1. RuCsRb2F6 (Fm-3m, no. 225): hybrid DFT (HSE06) largest spin moment on one atom 0.872 μB
2. ZnNi2K3F9 (P6_3/mmc, no. 194): DFT (r2SCAN) largest spin moment on one atom 1.750 μB
3. MnBa2P2O8 (C2/m, no. 12), -1.6% isotropic strain within the (001) plane: hybrid DFT (HSE06) largest spin moment on one atom 4.330 μB, energy relative to the unstrained cell 4.011 meV/atom, mean in-plane stress, positive in tension -2.496 GPa
4. CrIBr2 (C2, no. 5), magnetic ordering: ferromagnetic: DFT (LDA) largest spin moment on one atom 3.287 μB
5. VNbBr6 (P-31m, no. 162): r2SCAN+SOC largest spin moment on one atom 2.419 μB, largest orbital moment on one atom, in size 0.012 μB
6. PrSeCl (P4/nmm): PBEsol+D3(BJ) largest spin moment on one atom 2.320 μB
7. CaMnF6 (R-3): WC largest spin moment on one atom 2.359 μB
8. PtSn2VS8 (P2/m, no. 10): hybrid DFT (HSE06) (remark: doubtful: the run may have ended in a false, metastable or unconverged electronic or spin state) largest spin moment on one atom 1.636 μB
9. YCr2AlO6 (R3), R3 order with 50% unlike pairs: TM (remark: not the ground state) largest spin moment on one atom 2.832 μB
10. TiFeO3 (Pnma, no. 62), lattice fixed to that of CdTiO3: MVS largest spin moment on one atom 3.775 μB [measured: unstrained TiFeO3 (ilmenite, R-3): ordered moment 4 μB (for Fe)]
11. PtNiF6 (P312, no. 149): HSEsol largest spin moment on one atom 1.783 μB
12. VSe (P6_3/mmc, no. 194), +2.4% isotropic strain within the (10-10) plane: hybrid DFT (HSE06) (remark: not the ground state) largest spin moment on one atom 2.740 μB
13. ZrV2MgO6 (R3, no. 146), ↑↓↑↓ spin stacking of (10-10) planes: hybrid DFT (HSE06) largest spin moment on one atom 1.830 μB
14. NbTi2Te4 (C2/m, no. 12), +2.25% isotropic strain within the (001) plane: hybrid DFT (HSE06) largest spin moment on one atom 0.914 μB
15. In2MoSbO8 (Cmmm, no. 65): WC largest spin moment on one atom 0.717 μB
16. CrRbSe2O8 (P-3, no. 147), up-up-down magnetic order: PBEsol+U largest spin moment on one atom 2.441 μB, energy relative to the parallel start -0.329 meV per Cr atom